DFT results

Compound, Symmetry, Case, Functional, Remark, Rigid ΔW_sep per Ta atom (doped minus pure crystal) [eV], Rigid-block cohesive strength estimated at the separation of maximum traction in r2SCAN [GPa], "Relative shift of the maximum traction from the pure-crystal value, estimated at the opening of maximum traction in r2SCAN [%]"
Ru (ruthenium), P6_3/mmc, "(0001) cleavage with Ta replacing Ru atoms at the fracture plane, Ta coverage of the plane 15.79 atoms nm⁻² or 1 per primitive 1×1 cell, no net cell charge, cleavage through a 2.13 Å interlayer gap", RPBE on rescaled r²SCAN geometries, not checked against measurements; may be of another magnetic state, 0.04, 34.4, 0.9